antiperovskite Ca3SnO (space group Pm-3m, No. 221), arsenic at the tin position, on 1 of 8 sublattice sites | r2SCAN | lattice parameter a 4.799 angstrom | mean distance between the dopant and its 12 nearest neighbours 3.391 angstrom | relative change in mean atomic volume -1.182 %